Simulation summary

MgLi2SnS4 (P-42m, No. 111) by SOGGA (remark: doubtful) → electron band mass 0.28 m_0
SiGe (P-6m2, No. 187), +0.75% biaxial strain parallel to (10-10) by TASK → electron band mass 0.32 m_0
CdHg2ZnTe4 (I-4) by r²SCAN → electron band mass 0.03 m_0
FrRb2VTe4 (I-42m, No. 121), constrained to the FrRb2TaTe4 lattice by r²SCAN → electron band mass 1.07 m_0
post-aragonite CaCO3 (Pmmn), at 4 GPa by LDA (remark: doubtful) → electron band mass 1.82 m_0
huanzalaite (MgWO4), under uniaxial strain of -1% in the [010] direction by HSE06 → electron band mass 2.40 m_0
wurtzite CdSe (P63mc), +2.25% shear strain between [0001] and [11-20] by HSE06 → electron band mass 0.11 m_0 [measured: unstrained CdSe (P63mc): electron mass 0.13 m_e (mean value)]
AgAlHfSe4 (I-4) by SCAN+rVV10 → electron band mass 0.74 m_0
K2ZrI4Br2 (I4/m, No. 87) by TM (remark: doubtful) → electron band mass 1.16 m_0
orthorhombic LaLuO3 by PBEsol → electron band mass 1.89 m_0
HgCd3S2Se2 (R3m, No. 160) by r²SCAN → electron band mass 0.07 m_0
Ag2ZnSnSTe3 (Cm, No. 8) by mTASK (remark: doubtful) → electron band mass 0.10 m_0
TiSn2SSe5 (P3m1, No. 156), constrained to the HfSn2SSe5 lattice by r2SCAN+rVV10 → electron band mass 0.44 m_0
Rb2GeBr2I2 (I4/mmm, No. 139), -2% biaxial strain parallel to (001) by LAK → electron band mass 0.19 m_0
fluorite CaF2, -3% biaxial strain parallel to (110) by GLLB-SC → electron band mass 0.62 m_0
GdAgOS (P4/nmm) by r²SCAN → electron band mass 0.30 m_0